Computed values

According to r2SCAN, the (1 1 0) surface of chalcopyrite GaCuS2 (I-42d, no. 122) (7.5 Å film) has a surface formation energy of 0.55 J m⁻².
At the SevenNet-l3i5 (machine-learned potential) level, the (10-10) surface of delafossite InAgO2 (5.8 Å film) shows a surface formation energy of 0.94 J m⁻².
At the PBEsol level, the (1 1 0) surface of β-cristobalite SiO2 (I-42d, no. 122) (8.8 Å film) shows a surface formation energy of 2.04 J m⁻². As measured, SiO2 (phase not stated) has a mean surface energy of 0.287 J/m².
According to PBEsol, the (10-10) surface of MnSb (P63/mmc, no. 194) (13.8 Å film) has a surface formation energy of 1.03 J m⁻².
According to MACE-MPA-0 (machine-learned potential), the (11-20) surface of AlGa2In2P5 (R3m, no. 160) (6.0 Å film) has a surface formation energy of 0.63 J m⁻².
At the PBE level, the (1 0 0) surface of petříčekite (CuSe2) (15.0 Å film) (remark: doubtful: it includes the strain energy of another functional's geometry) shows a surface formation energy of 0.32 J m⁻².
At the PBEsol level, the (1 1 0) surface of MoPt2-type Pt2V (8.9 Å film) (remark: doubtful: it includes the strain energy of another functional's geometry) shows a surface formation energy of 2.37 J m⁻².
At the optB86b-vdW level, the (11-20) surface of WAlN2 (P3m1) (9.0 Å film) (remark: doubtful: it includes the strain energy of another functional's geometry) shows a surface formation energy of 1.60 J m⁻².
According to LDA, the (0001) surface of Mo3KS3 (P63/m, no. 176) (8.8 Å film) has a surface formation energy of 1.27 J m⁻².
At the RPBE level, the (1 1 0) surface of AgNaO (F-43m, no. 216) (3.9 Å film) shows a surface formation energy of 0.37 J m⁻².
At the r2SCAN level, the (1 0 0) surface of AlSc4N5 (C2/m, no. 12) (13.5 Å film) (remark: doubtful: it includes the strain energy of another functional's geometry) shows a surface formation energy of 3.80 J m⁻².
At the rVV10 level, the (0 0 1) surface of B20 CoSi (P213, no. 198) (8.9 Å film) (remark: doubtful: it includes the strain energy of another functional's geometry) shows a surface formation energy of 2.05 J m⁻².